Simulation summary

Within HSE06, Cd at the Ta position (CdTa) (3-fold site) in AlTa3C2 MAX phase (1 out of 24) (remark: doubtful: it includes the strain energy of another functional's geometry) is found to have a substitution energy of 3.99 eV.
Within MACE-MPA-0+D3(BJ) (machine-learned potential), S substituting for Br in HfCl2Br2 (P2/c) (1 in 12) is found to have a substitution energy of 1.85 eV.
Within PET-OMat-S (machine-learned potential), the (001) surface of CdSn4Se5 (I4/mmm) (14.7 Å film) is found to have a specific surface energy of 0.16 J/m².
Within PET-OMat-S (machine-learned potential), the (100) surface of tetragonal ordered Cd0.5Hg0.5S (P-4m2) (18.6 Å thin film) is found to have a specific surface energy of 0.26 J/m².
Within r2SCAN+D4, a neutral Cs vacancy (site 1 of 2) in Cs2BaThS4 (P2/m) (32-atom cell) (remark: doubtful) is found to have a total magnetization of the cell of 0.325 Bohr magnetons and a highest spin magnetic moment among all atomic sites of 0.030 Bohr magnetons.
Within rev-vdW-DF2, the (100) surface of tetragonal ZnPtSr (P4/nmm) (8.7 Å thin film) is found to have a work function Φ of 3.37 eV.
Within PBEsol, the (110) surface of triclinic Sn3CuAu (P-1) (7.6 Å thin film) is found to have a work function Φ of 4.17 eV.
Within HSE12s, vanadium at the Cr position in orthorhombic CrScO4 (Cmcm) (1 out of 6) is found to have a total magnetization of the cell of 5 Bohr magnetons and a highest spin magnetic moment among all atomic sites of 0.915 Bohr magnetons.